Relaxed structures from a DFT study of these cases:
- a regular Si-Si bond with added 2 H near the interface of SiO2 on Si0.5Ge0.5(001) strained to Si
- a regular Si-Si bond near the interface of SiO2 on Si0.5Ge0.5(001) strained to Si

They can include metastable forms and reference structures, such as a clean host or a free molecule. Learned potentials proposed many of the starting structures, and made any amorphous part.

A periodic cell (Ge44H8O69Si89, charge +3, net moment 1 μB), relaxed in r2SCAN:
210
Lattice="10.8886 0 0 0 10.8886 0 0.5626 0.159 30.5215" pbc="T T T"
O 2.84 8.154 0.135
O 8.365 2.654 0.257
Si 4.377 4.139 0.604
Si 1.669 7.074 0.561
Si 3.924 9.31 0.599
Si 1.292 1.225 0.681
Si 7.269 1.524 0.74
Si 7.474 7.327 0.739
Si 9.11 9.085 0.719
Si 9.436 3.772 0.822
Si 2.785 5.389 1.868
Ge 5.603 8.214 1.935
Ge 5.697 2.784 2.035
Si 8.293 5.484 1.992
Ge 0.111 8.219 1.955
Si 2.797 10.871 1.986
Si 8.268 10.804 2.115
Ge 0.103 2.627 2.167
Ge 4.2 1.377 3.344
Ge 4.187 6.758 3.292
Si 1.518 4.077 3.387
Ge 9.694 6.781 3.419
Si 1.475 9.541 3.401
Ge 9.61 1.261 3.535
Si 7 4.142 3.45
Si 6.862 9.538 3.472
Si 2.858 8.167 4.745
Si 2.872 2.754 4.79
Ge 5.541 5.427 4.827
Si 8.289 8.18 4.799
Si 8.303 2.753 4.856
Ge 0.154 5.388 4.851
Ge 0.131 10.796 4.921
Ge 5.514 10.889 4.865
Ge 1.531 1.366 6.215
Ge 6.946 1.38 6.239
Si 4.181 4.077 6.227
Ge 1.551 6.805 6.208
Ge 6.957 6.809 6.218
Si 4.139 9.504 6.212
Si 9.648 4.059 6.251
Si 9.598 9.479 6.265
Si 2.856 5.415 7.646
Si 8.285 5.398 7.627
Ge 5.557 8.2 7.634
Ge 11.028 8.163 7.644
Si 2.824 10.843 7.634
Si 8.274 10.859 7.649
Ge 0.143 2.729 7.665
Ge 5.572 2.766 7.658
Ge 4.162 1.356 9.01
Si 1.532 4.07 9.048
Ge 9.631 6.765 9.026
Si 6.931 9.537 9.047
Ge 9.618 1.343 9.068
Si 6.968 4.086 9.064
Ge 4.187 6.8 9.063
Si 1.5 9.516 9.054
Ge 11.018 5.379 10.445
Si 8.279 8.162 10.396
Ge 5.532 10.884 10.441
Si 2.874 2.741 10.452
Si 8.291 2.748 10.483
Ge 5.585 5.411 10.482
Si 2.843 8.196 10.47
Ge 11.009 10.834 10.482
Si 9.579 9.469 11.817
Ge 1.548 1.349 11.852
Ge 6.887 1.392 11.87
Si 4.203 4.067 11.878
Si 9.65 4.075 11.882
Ge 1.523 6.757 11.85
Ge 6.992 6.81 11.873
Si 4.168 9.567 11.863
Ge 10.935 8.097 13.208
Ge 5.578 8.234 13.22
Si 8.196 10.793 13.169
Ge 11.075 2.748 13.255
Si 2.888 5.399 13.275
Si 8.326 5.417 13.295
Si 2.858 10.885 13.321
Ge 5.549 2.785 13.378
Ge 9.562 1.288 14.459
Si 1.454 9.418 14.531
Ge 4.241 6.849 14.634
Si 1.585 4.055 14.69
Si 6.998 4.153 14.743
Si 6.921 9.534 14.695
Ge 4.152 1.396 14.826
Ge 9.646 6.757 14.784
Si 10.928 10.764 15.753
Si 8.382 2.686 15.972
Si 2.775 8.164 15.985
Ge 11.112 5.352 16.133
Ge 5.775 5.69 16.122
Si 8.206 8.156 16.138
Ge 5.565 10.844 16.177
Si 3.003 2.959 16.262
O 1.04 0.861 16.579
Si 9.453 9.738 17.214
Si 10.072 3.582 17.323
Si 7.176 1.262 17.357
Si 4.215 4.574 17.382
Si 1.829 6.551 17.402
Si 3.923 9.603 17.394
Si 0.79 1.945 17.757
O 2.284 2.585 17.758
Ge 6.847 7.157 17.816
O 3.058 5.613 17.936
O 8.412 10.952 18.035
H 3.015 10.581 18.057
O 6.821 2.014 18.749
O 5.012 3.958 18.659
H 9.626 3.968 18.676
O 10.222 9.139 18.736
O 1.127 7.188 18.752
Si 5.27 8.552 18.927
H 8.638 0.315 18.96
O 11.202 1.024 19.043
H 10.857 9.839 19.017
Si 6.306 3.409 19.437
O 9.518 6.529 19.407
O 7.534 4.479 19.462
Si 10.703 7.585 19.548
Si 7.943 6.047 19.69
O 5.918 9.827 19.755
O 4.681 7.514 20.047
Si 10.931 1.17 20.653
O 9.308 1.016 20.89
O 5.836 3.072 20.917
O 11.048 8.131 20.997
O 0.647 2.565 21.124
O 4.648 0.76 21.329
O 7.763 6.345 21.276
Si 5.613 10.364 21.272
O 0.709 10.717 21.288
O 3.232 2.923 21.511
Si 4.515 7.626 21.667
Si 4.694 2.317 21.782
O 1.56 4.929 21.898
O 7.045 10.807 21.853
O 2.991 7.23 22.014
Si 10.956 9.408 22.019
Si 8.583 0.201 22.147
Si 1.758 3.312 22.062
O 4.898 9.153 22.075
O 9.375 9.678 22.232
O 5.494 6.612 22.436
Si 6.994 6.087 22.707
Si 2.308 6.017 22.848
O 6.991 4.519 23.124
O 5.19 2.517 23.304
O 0.836 9.113 23.377
O 8.743 1.023 23.505
O 1.458 2.761 23.541
O 3.467 5.19 23.606
O 7.638 6.954 23.902
O 1.319 6.617 23.964
Si 6.207 3.49 24.122
H 1.897 3.14 24.311
Si 0.648 7.972 24.528
O 9.98 7.686 24.7
Si 8.107 1.205 24.992
O 7.211 2.55 24.961
O 5.357 4.38 25.169
Si 3.917 5.101 25.155
Si 8.554 7.186 25.222
O 7.228 10.772 25.368
O 2.755 4.174 25.805
O 4.022 6.572 25.801
O 1.288 8.478 25.896
O 9.348 1.417 25.997
O 8.7 5.779 26.021
O 7.973 8.351 26.189
O 5.452 8.816 26.163
H 2.734 10.53 26.263
Si 6.892 9.544 26.392
O 0.77 2.664 26.646
Si 4.558 7.658 26.885
Si 2.124 9.387 26.95
Si 10.17 2.213 27.134
Si 2.043 3.541 27.111
O 9.366 3.582 27.487
Si 8.97 5.159 27.495
O 3.286 8.408 27.554
O 3.126 2.593 27.841
O 5.281 4.155 27.913
O 6.917 10.183 27.887
O 5.437 6.832 27.979
O 1.637 4.758 28.083
O 1.124 9.938 28.1
O 10.189 6.014 28.174
O 5.399 1.458 28.251
O 10.357 1.164 28.364
O 7.612 5.325 28.352
Si 4.574 2.819 28.514
Si 6.024 5.446 28.578
Si 6.168 0.226 28.973
Si 0.587 5.523 29.034
Si 11.013 10.747 29.075
O 9.891 9.724 29.67
O 1.402 6.72 29.762
H 7.733 7.251 29.833
O 5.109 10.2 29.8
O 7.259 0.891 29.963
O 4.414 3.123 30.104
O 10.913 4.47 30.118
H 2.413 2.265 30.18
O 5.732 5.394 30.187
O 0.899 0.313 30.422

A periodic cell (Ge44H8O69Si89, charge +3, net moment 1 μB), relaxed in r2SCAN:
210
Lattice="10.8886 0 0 0 10.8886 0 0.5626 0.159 30.5215" pbc="T T T"
O 2.842 8.143 0.123
O 8.366 2.645 0.243
Si 1.67 7.065 0.547
Si 4.373 4.127 0.589
Si 3.924 9.3 0.585
Si 1.29 1.212 0.662
Si 7.269 1.514 0.722
Si 7.475 7.316 0.728
Si 9.112 9.074 0.707
Si 9.438 3.763 0.809
Si 2.785 5.379 1.857
Ge 0.114 8.211 1.943
Ge 5.604 8.205 1.923
Ge 5.698 2.774 2.019
Si 8.295 5.474 1.98
Si 2.796 10.862 1.971
Si 8.27 10.796 2.101
Ge 0.106 2.616 2.152
Ge 4.201 1.369 3.329
Ge 4.19 6.749 3.279
Si 1.52 4.067 3.373
Si 7.001 4.132 3.437
Ge 9.696 6.773 3.406
Si 1.478 9.534 3.389
Ge 9.612 1.252 3.522
Si 6.864 9.531 3.458
Si 2.864 8.16 4.734
Si 2.876 2.747 4.777
Si 8.308 2.746 4.845
Ge 0.159 5.381 4.837
Ge 5.546 5.42 4.816
Si 8.293 8.174 4.785
Ge 0.136 10.79 4.911
Ge 5.518 10.883 4.85
Ge 1.538 1.362 6.204
Ge 6.95 1.373 6.226
Si 4.185 4.07 6.215
Si 9.653 4.054 6.239
Ge 1.556 6.798 6.195
Ge 6.963 6.805 6.206
Si 4.146 9.498 6.2
Si 9.602 9.472 6.253
Ge 5.578 2.76 7.644
Si 2.862 5.409 7.634
Si 8.293 5.396 7.615
Ge 0.143 8.155 7.631
Ge 5.567 8.198 7.623
Si 2.832 10.839 7.622
Si 8.281 10.854 7.637
Ge 0.153 2.73 7.655
Ge 4.173 1.35 9.001
Si 1.54 4.07 9.044
Si 6.974 4.084 9.047
Ge 4.194 6.797 9.047
Ge 9.642 6.759 9.021
Si 1.504 9.511 9.037
Si 6.942 9.533 9.04
Ge 9.628 1.34 9.052
Si 2.883 2.735 10.441
Ge 11.031 5.38 10.449
Si 2.849 8.194 10.45
Si 8.294 8.16 10.391
Ge 5.545 10.883 10.434
Si 8.304 2.752 10.462
Ge 5.594 5.41 10.465
Ge 11.017 10.831 10.465
Ge 1.557 1.343 11.841
Si 9.594 9.473 11.81
Si 4.171 9.559 11.844
Ge 6.914 1.394 11.852
Si 4.212 4.067 11.863
Si 9.658 4.067 11.877
Ge 1.533 6.772 11.852
Ge 7 6.803 11.86
Ge 11.062 2.712 13.248
Ge 10.958 8.124 13.218
Ge 5.58 8.23 13.195
Si 8.213 10.799 13.16
Si 2.905 5.402 13.265
Si 8.342 5.419 13.285
Si 2.86 10.87 13.306
Ge 5.583 2.803 13.353
Ge 9.593 1.24 14.493
Ge 4.262 6.845 14.627
Si 1.472 9.437 14.57
Si 1.549 4.068 14.655
Si 7.026 4.149 14.744
Si 6.921 9.53 14.656
Ge 4.214 1.359 14.778
Ge 9.638 6.788 14.764
Si 10.972 10.768 15.85
Si 8.4 2.666 15.971
Si 2.805 8.155 15.986
Si 3.088 3.001 16.103
Ge 11.117 5.394 16.109
Ge 5.845 5.735 16.115
Si 8.251 8.242 16.096
Ge 5.604 10.832 16.176
O 1.076 0.999 16.557
Si 10.054 3.652 17.309
Si 4.249 4.619 17.316
Si 7.229 1.229 17.377
Si 1.822 6.57 17.412
Si 3.956 9.595 17.389
Si 9.537 9.688 17.357
Si 0.704 1.985 17.777
O 2.323 2.55 17.839
Ge 6.934 7.2 17.799
O 3.032 5.565 17.905
H 3.036 10.575 18.035
O 8.441 10.96 18.067
H 2.739 2.94 18.627
O 4.926 3.862 18.599
O 6.802 2 18.739
H 9.607 3.997 18.669
O 1.103 7.176 18.737
O 10.017 8.952 18.73
Si 5.311 8.542 18.916
H 8.635 0.284 19.011
O 11.171 1.099 19.051
Si 6.267 3.398 19.395
O 7.463 4.492 19.382
O 9.569 6.394 19.454
Si 10.636 7.625 19.488
Si 7.982 6.027 19.673
O 5.944 9.817 19.754
O 4.712 7.492 20.021
Si 10.889 1.139 20.661
O 9.263 0.991 20.878
O 5.788 3.092 20.878
O 11.03 8.081 20.975
O 0.597 2.537 21.16
O 4.635 0.757 21.272
O 7.728 6.306 21.251
Si 5.598 10.355 21.261
O 0.682 10.71 21.296
O 3.187 2.896 21.402
Si 4.502 7.613 21.639
Si 4.657 2.311 21.735
O 1.539 4.891 21.905
O 7.006 10.802 21.892
O 2.981 7.189 21.962
O 4.848 9.151 22.04
Si 10.928 9.364 21.961
Si 8.563 0.159 22.14
Si 1.738 3.277 22.059
O 9.342 9.634 22.192
O 5.483 6.625 22.439
Si 6.976 6.069 22.688
Si 2.295 6 22.824
O 6.951 4.499 23.098
O 5.124 2.521 23.261
O 0.8 9.094 23.339
O 8.76 0.977 23.498
O 1.545 2.704 23.544
O 3.462 5.178 23.583
O 1.325 6.611 23.947
O 7.639 6.92 23.885
Si 6.168 3.466 24.087
H 1.96 3.129 24.304
Si 0.638 7.967 24.495
O 9.978 7.657 24.7
O 7.172 2.505 24.9
Si 8.095 1.179 24.968
Si 3.903 5.085 25.134
O 5.333 4.343 25.155
Si 8.548 7.16 25.207
O 7.222 10.746 25.355
O 2.733 4.164 25.783
O 4.019 6.551 25.787
O 1.285 8.487 25.858
O 9.318 1.423 25.989
O 8.69 5.755 26.012
O 7.959 8.322 26.174
O 5.44 8.802 26.152
H 2.741 10.526 26.258
Si 6.885 9.521 26.378
O 0.755 2.652 26.64
Si 4.546 7.642 26.87
Si 2.118 9.378 26.924
Si 10.153 2.203 27.125
Si 2.032 3.53 27.094
O 9.357 3.572 27.494
Si 8.963 5.149 27.49
O 3.269 8.388 27.534
O 3.122 2.588 27.821
O 5.282 4.144 27.901
O 6.912 10.165 27.872
O 5.424 6.822 27.97
O 1.633 4.749 28.068
O 1.116 9.924 28.078
O 5.395 1.446 28.237
O 10.183 6.006 28.166
O 10.343 1.147 28.349
O 7.607 5.323 28.349
Si 4.57 2.809 28.497
Si 6.018 5.438 28.567
Si 6.167 0.214 28.955
Si 0.584 5.514 29.02
Si 11.009 10.732 29.056
O 1.402 6.71 29.75
O 9.891 9.709 29.658
H 7.735 7.24 29.822
O 5.109 10.191 29.788
O 7.258 0.88 29.947
O 4.41 3.112 30.089
O 10.916 4.461 30.107
H 2.412 2.253 30.163
O 5.725 5.386 30.176
O 0.898 0.301 30.402

A periodic cell (Ge44H8O69Si89, charge +3, net moment 1 μB), relaxed in r2SCAN:
210
Lattice="10.8886 0 0 0 10.8886 0 0.5626 0.159 30.5215" pbc="T T T"
O 2.84 8.136 0.126
O 8.365 2.643 0.235
Si 1.668 7.055 0.543
Si 4.361 4.107 0.598
Si 3.911 9.295 0.604
Si 1.296 1.192 0.661
Si 7.269 1.513 0.717
Si 7.474 7.312 0.723
Si 9.109 9.066 0.709
Si 9.442 3.76 0.792
Si 2.787 5.376 1.854
Ge 0.117 8.207 1.937
Ge 5.609 8.204 1.917
Ge 5.702 2.767 2.018
Si 8.302 5.47 1.967
Si 2.798 10.858 1.985
Ge 0.118 2.619 2.131
Si 8.277 10.797 2.093
Ge 4.213 1.362 3.327
Ge 4.199 6.746 3.27
Si 1.527 4.064 3.363
Si 7.012 4.13 3.425
Ge 9.705 6.766 3.393
Si 1.481 9.527 3.39
Si 6.875 9.53 3.447
Ge 9.63 1.255 3.506
Si 2.881 8.161 4.725
Si 2.892 2.751 4.761
Si 8.329 2.751 4.829
Ge 0.174 5.382 4.824
Ge 5.564 5.425 4.803
Si 8.309 8.175 4.767
Ge 5.538 10.883 4.841
Ge 0.151 10.799 4.903
Ge 1.562 1.37 6.192
Ge 6.975 1.374 6.207
Si 4.205 4.071 6.194
Si 9.675 4.059 6.226
Ge 1.575 6.797 6.179
Ge 6.984 6.809 6.189
Si 4.17 9.5 6.187
Si 9.621 9.473 6.231
Ge 0.182 2.743 7.642
Ge 5.606 2.767 7.618
Si 2.888 5.412 7.611
Si 8.323 5.41 7.597
Ge 0.168 8.163 7.608
Ge 5.599 8.208 7.608
Si 2.868 10.853 7.604
Si 8.308 10.856 7.615
Ge 9.664 1.337 9.02
Ge 4.221 1.354 8.985
Si 1.572 4.085 9.032
Si 7.006 4.088 9.013
Ge 4.226 6.797 9.013
Ge 9.669 6.776 9.004
Si 1.536 9.523 9.001
Si 6.984 9.536 9.026
Si 2.929 2.746 10.413
Si 8.342 2.756 10.418
Ge 5.644 5.429 10.427
Ge 11.065 5.412 10.431
Si 2.891 8.21 10.398
Si 8.338 8.177 10.393
Ge 11.05 10.831 10.438
Ge 5.604 10.893 10.424
Ge 1.6 1.343 11.791
Ge 7.002 1.385 11.839
Si 4.267 4.086 11.82
Si 9.678 4.081 11.822
Ge 1.557 6.838 11.817
Ge 7.038 6.812 11.846
Si 4.225 9.542 11.798
Si 9.64 9.495 11.818
Ge 11.089 2.724 13.16
Si 2.97 5.478 13.171
Ge 5.637 8.25 13.188
Ge 11.011 8.174 13.248
Si 2.904 10.849 13.231
Si 8.305 10.827 13.207
Ge 5.674 2.84 13.296
Si 8.376 5.414 13.258
Ge 9.707 1.302 14.527
Si 1.59 4.116 14.492
Ge 4.326 1.294 14.641
Ge 4.295 6.864 14.602
Si 1.542 9.496 14.607
Si 7.086 4.149 14.749
Ge 9.688 6.758 14.731
Si 6.982 9.531 14.665
Si 3.184 3 15.737
Si 11.079 10.853 15.917
Si 8.453 2.677 16.004
Ge 0.306 5.364 16.05
Si 2.861 8.161 15.997
Ge 5.773 5.648 16.094
Si 8.289 8.169 16.075
Ge 5.681 10.88 16.169
O 1.176 1.021 16.792
Si 10.131 3.67 17.32
Si 4.156 4.45 17.317
Si 9.493 9.735 17.296
Si 7.374 1.159 17.416
Si 1.855 6.544 17.387
Si 4.02 9.636 17.36
Ge 6.891 7.158 17.767
O 3.022 5.489 17.885
O 8.467 10.897 17.871
Si 0.837 2.093 17.954
H 3.088 10.605 18.001
O 4.999 3.784 18.524
O 2.238 2.575 18.576
H 9.706 4.15 18.645
O 1.11 7.137 18.708
O 10.177 9.072 18.663
O 6.901 1.963 18.754
Si 5.333 8.567 18.91
H 10.953 10.949 18.919
O 11.008 1.011 19.161
Si 6.33 3.356 19.352
O 7.506 4.481 19.365
O 9.531 6.515 19.41
Si 10.661 7.684 19.427
H 2.501 2.709 19.502
Si 7.969 6.038 19.645
O 5.987 9.806 19.785
O 4.679 7.529 20.002
O 5.801 3.106 20.838
Si 10.786 1.201 20.866
O 11.06 8.135 20.923
O 9.211 1.155 21.147
O 0.613 2.598 21.101
O 4.611 0.776 21.216
O 7.726 6.292 21.234
O 3.178 2.928 21.324
Si 5.582 10.375 21.261
O 0.621 10.755 21.378
Si 4.486 7.642 21.62
Si 4.659 2.33 21.672
O 1.534 4.931 21.9
Si 1.755 3.328 22.032
O 2.967 7.222 21.968
O 4.811 9.18 22.037
Si 10.866 9.358 21.96
O 6.938 10.848 21.987
O 9.269 9.611 22.111
Si 8.499 0.142 22.24
O 5.472 6.649 22.407
Si 6.957 6.072 22.662
Si 2.287 6.037 22.831
O 6.913 4.505 23.087
O 5.075 2.542 23.212
O 0.713 9.091 23.347
O 1.56 2.697 23.488
O 3.446 5.197 23.582
O 8.769 0.794 23.67
O 7.619 6.91 23.873
O 1.306 6.629 23.953
Si 6.131 3.458 24.059
H 1.943 3.104 24.278
Si 0.594 7.969 24.511
O 9.943 7.639 24.733
O 7.139 2.482 24.847
Si 8.022 1.144 25.059
O 5.296 4.31 25.149
Si 3.87 5.057 25.135
Si 8.502 7.149 25.212
O 7.089 10.761 25.45
O 2.689 4.118 25.746
O 3.971 6.505 25.828
O 1.253 8.511 25.857
O 8.647 5.749 26.024
O 9.208 1.42 26.113
O 7.9 8.316 26.166
O 5.373 8.768 26.189
H 2.76 10.505 26.283
Si 6.812 9.491 26.426
O 0.713 2.629 26.646
Si 4.487 7.605 26.906
Si 2.095 9.374 26.939
Si 1.997 3.513 27.08
Si 10.116 2.209 27.184
O 9.351 3.597 27.537
Si 8.943 5.168 27.508
O 3.206 8.348 27.561
O 3.102 2.593 27.816
O 5.276 4.13 27.907
O 6.868 10.104 27.931
O 1.602 4.756 28.025
O 5.379 6.804 28.005
O 1.094 9.947 28.076
O 5.376 1.435 28.232
O 10.166 6.034 28.169
O 10.342 1.173 28.416
O 7.588 5.339 28.366
Si 4.551 2.799 28.496
Si 5.998 5.426 28.585
Si 6.139 0.209 28.975
Si 0.574 5.52 29.003
Si 10.998 10.733 29.082
O 1.407 6.699 29.741
O 9.878 9.7 29.658
H 7.732 7.243 29.818
O 5.065 10.219 29.815
O 7.243 0.885 29.944
H 2.405 2.196 30.125
O 4.39 3.101 30.09
O 10.912 4.455 30.082
O 5.718 5.366 30.192
O 0.893 0.261 30.438

A periodic cell (Ge44H8O69Si89, charge +3, net moment 1 μB), relaxed in r2SCAN:
210
Lattice="10.8886 0 0 0 10.8886 0 0.5626 0.159 30.5215" pbc="T T T"
O 2.832 8.164 0.116
O 8.353 2.659 0.259
Si 4.385 4.133 0.621
Si 1.661 7.089 0.557
Si 3.916 9.323 0.573
Si 1.278 1.248 0.673
Si 7.473 7.334 0.735
Si 9.11 9.091 0.718
Si 7.265 1.528 0.753
Si 9.416 3.782 0.829
Si 2.781 5.395 1.854
Ge 5.595 8.226 1.912
Si 8.28 5.491 1.994
Ge 0.11 8.228 1.956
Si 2.785 10.878 1.964
Ge 5.696 2.781 2.051
Si 8.273 10.808 2.117
Ge 0.096 2.642 2.163
Ge 4.191 1.371 3.335
Ge 4.187 6.765 3.274
Si 1.517 4.085 3.375
Ge 9.692 6.782 3.41
Si 1.477 9.549 3.394
Ge 9.616 1.266 3.533
Si 6.998 4.146 3.456
Si 6.857 9.539 3.458
Si 2.86 8.169 4.732
Si 2.868 2.755 4.772
Ge 0.153 5.388 4.839
Ge 5.536 5.435 4.819
Si 8.284 8.179 4.781
Si 8.305 2.754 4.852
Ge 0.138 10.801 4.918
Ge 5.51 10.885 4.851
Ge 1.542 1.372 6.208
Ge 6.945 1.373 6.222
Si 4.177 4.074 6.206
Si 9.652 4.058 6.242
Ge 1.552 6.803 6.189
Ge 6.959 6.81 6.207
Si 4.144 9.5 6.201
Si 9.595 9.475 6.242
Ge 5.568 2.761 7.631
Si 2.852 5.408 7.624
Si 8.288 5.397 7.613
Ge 5.561 8.199 7.624
Ge 11.021 8.156 7.618
Si 2.836 10.844 7.621
Si 8.273 10.848 7.628
Ge 0.147 2.728 7.655
Ge 4.186 1.346 9.003
Ge 9.624 1.326 9.038
Si 1.534 4.07 9.037
Si 6.966 4.074 9.032
Ge 4.187 6.789 9.033
Ge 9.635 6.763 9.015
Si 1.493 9.513 9.014
Si 6.941 9.528 9.039
Si 2.876 2.726 10.424
Si 8.292 2.729 10.437
Ge 5.588 5.401 10.445
Ge 11.021 5.382 10.438
Si 2.833 8.193 10.416
Si 8.287 8.153 10.395
Ge 5.564 10.88 10.444
Ge 11.003 10.81 10.456
Ge 1.548 1.323 11.812
Si 4.21 4.052 11.834
Si 9.635 4.05 11.834
Ge 1.52 6.788 11.828
Ge 6.988 6.787 11.849
Si 4.157 9.544 11.806
Si 9.587 9.46 11.824
Ge 6.953 1.371 11.876
Ge 11.055 2.714 13.191
Si 2.9 5.414 13.204
Ge 10.936 8.099 13.237
Ge 5.565 8.232 13.16
Si 8.26 10.786 13.225
Ge 5.575 2.776 13.32
Si 8.322 5.375 13.259
Si 2.858 10.854 13.271
Ge 9.663 1.285 14.551
Si 1.552 4.069 14.555
Ge 4.253 6.832 14.58
Si 1.475 9.439 14.564
Ge 4.202 1.337 14.724
Si 6.998 4.12 14.724
Si 6.886 9.5 14.654
Ge 9.6 6.719 14.757
Si 10.815 10.56 15.859
Si 8.29 2.593 15.985
Si 3.032 2.964 15.998
Si 2.762 8.082 15.955
Ge 11.103 5.305 16.075
Ge 5.77 5.674 16.079
Si 8.127 8.098 16.063
Ge 5.585 10.847 16.161
O 0.836 0.427 17.247
Si 9.974 3.562 17.258
Si 4.202 4.513 17.252
Si 3.967 9.515 17.309
Si 9.296 9.579 17.312
O 2.279 2.452 17.444
Si 1.802 6.475 17.387
Si 7.273 1.075 17.456
H 1.71 10.88 17.478
Si 0.772 2.046 17.764
Ge 6.84 7.096 17.789
O 3.018 5.485 17.875
O 8.408 10.848 17.899
H 3.022 10.487 17.999
O 4.984 3.775 18.47
O 10.006 8.862 18.604
H 9.698 3.882 18.676
O 1.086 7.083 18.711
O 6.815 1.894 18.79
Si 5.274 8.5 18.908
Si 6.261 3.318 19.346
O 7.481 4.399 19.372
O 9.536 6.326 19.398
Si 10.596 7.565 19.399
O 0.887 1.749 19.478
Si 7.952 5.95 19.637
O 5.888 9.804 19.712
H 1.751 2.092 19.815
O 4.655 7.497 20.042
O 5.679 3.124 20.821
O 9.303 1.142 20.917
O 10.996 8.06 20.882
Si 10.903 1.265 20.962
O 4.569 0.764 21.213
O 7.711 6.266 21.211
Si 5.569 10.386 21.202
O 0.654 10.703 21.208
O 3.06 2.828 21.421
Si 4.592 2.314 21.693
Si 4.504 7.644 21.661
O 0.486 2.523 21.788
Si 10.855 9.341 21.849
O 6.967 10.918 21.797
O 2.989 7.216 22.025
O 4.862 9.188 22.035
O 9.268 9.648 21.995
Si 8.528 0.196 22.056
O 1.545 4.891 22.138
Si 1.797 3.299 22.369
O 5.507 6.677 22.454
Si 6.987 6.073 22.665
Si 2.335 6.061 22.951
O 6.921 4.505 23.076
O 5.078 2.542 23.213
O 0.689 9.107 23.25
O 8.781 0.876 23.483
O 3.525 5.247 23.677
O 1.915 2.72 23.845
O 7.709 6.909 23.843
Si 6.154 3.447 24.048
O 1.39 6.72 24.065
Si 0.63 8.076 24.503
H 2.28 3.233 24.58
O 7.179 2.464 24.801
O 9.995 7.706 24.78
Si 8.118 1.159 24.939
O 5.366 4.288 25.183
Si 3.98 5.105 25.218
Si 8.554 7.165 25.206
O 7.244 10.747 25.38
O 1.305 8.743 25.782
O 9.346 1.469 25.938
O 2.784 4.226 25.883
O 4.131 6.564 25.857
O 8.688 5.755 26.001
O 7.913 8.302 26.172
O 5.418 8.868 26.238
Si 6.892 9.538 26.413
H 2.86 10.633 26.418
O 0.764 2.701 26.688
Si 4.554 7.684 26.948
Si 2.146 9.473 26.957
Si 10.149 2.228 27.117
Si 2.046 3.558 27.165
O 9.33 3.582 27.491
Si 8.956 5.163 27.485
O 3.217 8.38 27.54
O 3.135 2.594 27.863
O 5.262 4.199 27.931
O 6.956 10.194 27.901
O 1.654 4.768 28.144
O 10.189 6.013 28.147
O 5.419 6.885 28.075
O 1.116 9.967 28.107
O 5.434 1.486 28.238
O 10.305 1.155 28.328
O 7.603 5.358 28.344
Si 4.59 2.835 28.519
Si 6.021 5.477 28.612
Si 6.177 0.238 28.967
Si 0.568 5.542 29.045
Si 10.987 10.766 29.067
O 9.883 9.729 29.669
O 1.364 6.752 29.771
H 7.75 7.255 29.826
O 5.091 10.214 29.766
O 7.247 0.887 29.987
O 4.439 3.117 30.114
O 10.877 4.495 30.122
H 2.415 2.287 30.18
O 5.762 5.387 30.222
O 0.858 0.365 30.41
